Simulation summary

Calculations on a rhenium atom occupying a tantalum lattice site in orthorhombic Ta$_3$N$_5$ (8f position, CN = 6 (N), average neighbour distance 2.09 Å) with r²SCAN with HSE06 band edges (remark: a charge may not be stable) yield a lowest charge state that is stable of -2 e.